PBEsol run on HfTiAl6 (P4/mmm) finished: C33 = 187.8 GPa, C44 = 80.31 GPa, VRH Poisson's ratio = 0.238, vL (polycrystal) = 6.380 km/s, polycrystalline transverse sound velocity = 3.740 km/s, θD from the mean sound velocity = 489.7 K
PBEsol run on Hf4SiC2P (P-6m2) finished: C33 = 335.9 GPa, C44 = 153.9 GPa, VRH Poisson's ratio = 0.226, vL (polycrystal) = 5.578 km/s, polycrystalline transverse sound velocity = 3.320 km/s, θD from the mean sound velocity = 443.9 K
PBEsol run on LiTaN2 (I-42d) finished: C33 = 150.9 GPa, C44 = 58.70 GPa, VRH Poisson's ratio = 0.270, vL (polycrystal) = 4.453 km/s, polycrystalline transverse sound velocity = 2.499 km/s, θD from the mean sound velocity = 352.3 K
PBEsol run on Ca4N2HCl (R-3m) finished: C33 = 91.55 GPa, C44 = 33.71 GPa, VRH Poisson's ratio = 0.217, vL (polycrystal) = 6.452 km/s, polycrystalline transverse sound velocity = 3.878 km/s, θD from the mean sound velocity = 496.6 K
GAM run on LaIrNi (P-6m2) finished: C33 = 109.9 GPa, C44 = 33.53 GPa, intraband plasma frequency ωp (isotropic average) = 1.505 eV, Drude plasma frequency for light polarized in the basal plane = 1.327 eV, Drude plasma energy ħω_p along the c axis = 1.808 eV, ρ0λ averaged over transport directions = 65.90 10⁻¹⁶ Ω m²
PBEsol run on Ta3Mo2Co (P4/mmm) finished: C33 = 399.7 GPa, C44 = 50.16 GPa, VRH Poisson's ratio = 0.365, vL (polycrystal) = 4.887 km/s, polycrystalline transverse sound velocity = 2.251 km/s, θD from the mean sound velocity = 302.6 K
SOGGA11 run on Cu4As (I4/m) finished: C33 = 165.5 GPa, C44 = 39.79 GPa, VRH Poisson's ratio = 0.394, vL (polycrystal) = 4.658 km/s, polycrystalline transverse sound velocity = 1.948 km/s, θD from the mean sound velocity = 274.9 K
PBEsol run on LuOsSi3 (I4mm) finished: C33 = 243.4 GPa, C44 = 53.96 GPa, VRH Poisson's ratio = 0.342, vL (polycrystal) = 4.781 km/s, polycrystalline transverse sound velocity = 2.341 km/s, θD from the mean sound velocity = 307.0 K
PBEsol run on Ti3HfIn2 (P4/mmm) finished: C33 = 146.9 GPa, C44 = 87.55 GPa, intraband plasma frequency ωp (isotropic average) = 3.648 eV, Drude plasma frequency for light polarized in the basal plane = 4.109 eV, ρ0λ averaged over transport directions = 12.47 10⁻¹⁶ Ω m², ρλ figure of merit for basal-plane transport = 9.648 10⁻¹⁶ Ω m²
PBEsol run on Rb3HCl2 (P-3m1) finished: C33 = 22.41 GPa, C44 = 11.18 GPa, VRH Poisson's ratio = 0.266, vL (polycrystal) = 2.961 km/s, polycrystalline transverse sound velocity = 1.672 km/s, θD from the mean sound velocity = 173.9 K
r2SCAN run on CdAs2O6 (P-31m) finished: C33 = 177.3 GPa, C44 = 46.13 GPa, VRH Poisson's ratio = 0.301, vL (polycrystal) = 6.463 km/s, polycrystalline transverse sound velocity = 3.446 km/s, θD from the mean sound velocity = 513.4 K
PBEsol run on SrGaBS4 (P4/nbm) finished: C33 = 129.6 GPa, C44 = 17.09 GPa, VRH Poisson's ratio = 0.277, vL (polycrystal) = 4.683 km/s, polycrystalline transverse sound velocity = 2.601 km/s, θD from the mean sound velocity = 307.8 K